Simulation summary

* amorphous HfO2 with 6.7 OH/nm², reaction [C2H2N3]* + HfCp(NMe2)3 → NMe2* + [C2H2N3]Hf(C5H5)(NMe2)2* (HfCp(NMe2)3 = (cyclopentadienyl)tris(dimethylamido)hafnium) at a full inhibitor layer of 1,2,4-triazole (bound by triazole + OH* → C2H2N3* + H2O; 4.2 per nm²), less one molecule per cell,, 1.19 nm² cell: r2SCAN+rVV10 (remark: not checked against measurements; one patch of a glass that a learned potential made) energy change of reaction from isolated reactants to adsorbed products -0.76 eV